Simulation summary

| Crystal | Space group | Case | Method | Result |
|---|---|---|---|---|
| Ag3Sn | Pmm2 | - | DFT (PBEsol) | EPC constant λ 0.357; average distance an electron travels between collisions at room temperature 14.50 nm |
| CuSbTe | Pmn2₁ | - | DFT (PBEsol) | electronic DOS in a window of about ±0.2 eV centered on the Fermi energy 0.383 states/eV per atom; Voigt–Reuss–Hill shear modulus 22.43 GPa; VRH Young's modulus 60.86 GPa; ħω_p (directional average) 4.326 eV; ⟨ρλ⟩ (orientational average) 18.42 10⁻¹⁶ Ω m²; Poisson's ratio (Voigt–Reuss–Hill average) 0.357 |
| Sc₄Sb₃Se | Pm3̄m | - | r2SCAN meta-GGA | electronic DOS in a window of about ±0.2 eV centered on the Fermi energy 0.291 states/eV per atom; Voigt–Reuss–Hill shear modulus 44.98 GPa; VRH Young's modulus 112.1 GPa; C11 167.5 GPa; C12 26.67 GPa; C44 33.06 GPa |
| ferroelectric LN | R3c | biaxial ε∥ = -1%, (0001) plane | DFT (PBEsol) | strain energy per atom 1.767 meV per atom; direction-averaged in-plane stress σip (positive for tension) -2.320 GPa |